[r2SCAN+D4] In₄AsP₃ [Cm]: mean atomic volume = 26.2 Å3/atom